{"formula": "Ta3Nb5", "sg": "P4/mmm", "case": "(110) surface, 11.6 Å film", "xc": "HSE06", "computed E_gap [eV]": 0.00}
{"formula": "MgLa2Co2", "sg": "P4/mbm", "case": "(100) surface, 10.9 Å film", "xc": "HSEsol+SOC", "computed E_gap [eV]": 0.00}
{"formula": "RbCl2F", "sg": "Cm, no. 8", "case": "(010) slab, slab thickness = 11.5 Å", "xc": "r²SCAN", "computed E_gap [eV]": 3.12}
{"formula": "La8As3PSe4", "sg": "C2, no. 5", "xc": "r²SCAN", "computed E_gap [eV]": 0.00}
{"formula": "InCu", "case": "thin film exposing the (10-10) face, slab thickness of about 11 Å", "xc": "MS0", "computed E_gap [eV]": 0.00}
{"formula": "TlCl", "sg": "Fm-3m, no. 225", "case": "(001) slab, slab thickness = 12.7 Å", "xc": "sX-LDA", "computed E_gap [eV]": 3.40, "experimental value": "bulk TlCl (Pm-3m): band gap 3.22 eV (indirect)"}
{"formula": "TiRuRhZn", "case": "(110) film, about 8 Å thick, with Ir for the outermost Rh", "xc": "HSE06", "computed E_gap [eV]": 0.00}
{"formula": "VGdO4", "sg": "I41/a, no. 88", "case": "(001) slab, slab thickness = 11.3 Å", "xc": "BEEF-vdW", "computed E_gap [eV]": 2.75}
{"formula": "YNi4As2", "sg": "P42/mnm", "case": "(001) surface, 3.7 Å film", "xc": "r²SCAN", "computed E_gap [eV]": 0.00}
{"formula": "RuCr2V3", "sg": "P4/mmm, no. 123", "case": "(110) slab, slab thickness = 4.1 Å", "xc": "HSE06", "computed E_gap [eV]": 0.00}
{"formula": "Sc8C2N2Se3S", "sg": "C2/m, no. 12", "xc": "PBEsol", "computed E_gap [eV]": 0.00}
{"formula": "VO", "sg": "P4/nmm, no. 129", "xc": "HISS", "computed E_gap [eV]": 0.00}
{"formula": "Ga2Ti2Hf", "sg": "P4/mbm, no. 127", "case": "(100) slab, slab thickness = 3.6 Å", "xc": "HISS", "computed E_gap [eV]": 0.00}
{"formula": "CsAgCdTe2", "sg": "I-4m2", "case": "(100) surface, 6.8 Å film", "xc": "N12-SX", "computed E_gap [eV]": 0.79}
{"formula": "Cd2PdK2Cl8", "sg": "C2/m, no. 12", "xc": "GW (G₀W₀@r2SCAN)", "computed E_gap [eV]": 4.32}
{"formula": "AuBa2Se", "sg": "Pmmn, no. 59", "case": "(100) slab, slab thickness = 9.1 Å", "xc": "r²SCAN", "computed E_gap [eV]": 0.00}
{"formula": "ZnSnSrSb2", "sg": "Cmc21, no. 36", "xc": "OFR2", "computed E_gap [eV]": 0.00}
{"formula": "InBiO3", "sg": "Pnma, no. 62", "case": "(001) slab, slab thickness = 5.6 Å", "xc": "r2SCAN+rVV10", "computed E_gap [eV]": 2.90}
{"formula": "Ca2In2S5", "sg": "P-3m1", "xc": "HSE06+D3", "computed E_gap [eV]": 1.71}
{"formula": "AgPdPtB", "sg": "R3m, no. 160", "xc": "HSE06", "computed E_gap [eV]": 0.00}
{"formula": "Heusler SnPd2Mn", "case": "(110) slab, slab thickness = 4.5 Å", "xc": "HSE06", "computed E_gap [eV]": 0.00}
{"formula": "Ag3CuZr2Si4", "sg": "C222, no. 21", "xc": "r²SCAN", "computed E_gap [eV]": 0.00}
{"formula": "CdS", "sg": "P42/mnm, no. 136", "case": "(001) slab, slab thickness = 10.4 Å", "xc": "HISS", "computed E_gap [eV]": 2.95, "experimental value": "bulk CdS (P63mc): band gap 2.4 eV (bulk)"}
{"formula": "HgCd2Te3", "sg": "Pmn21, no. 31", "case": "(100) slab, slab thickness = 9.2 Å", "xc": "LDA", "computed E_gap [eV]": 0.99}